{"formula": "clean Pt(111)", "case": "surface Pt atom (bonded to 9 Pt, and to As of the adsorbate; 0.1 Å above the adsorbate-free surface's top heavy atom) beside intact adsorbed AsH3, areal coverage of 0.94 per square nanometer", "xc": "r2SCAN ΔSCF on r2SCAN+rVV10 geometries", "remark": "its lab check passed, but had no case like this; at best metastable, as a reacted form is lower", "Pt 4f7/2 core-level binding energy relative to E_F (calibrated against one experimental peak) [eV]": 71.67, "ΔE_B(Pt 4f7/2) relative to the substrate line [eV]": 0.61, "initial-state component of the Pt 4f7/2 binding energy shift with respect to the substrate line [eV]": 0.31, "final-state (screening) contribution to the Pt 4f7/2 binding energy shift from the substrate line [eV]": 0.30}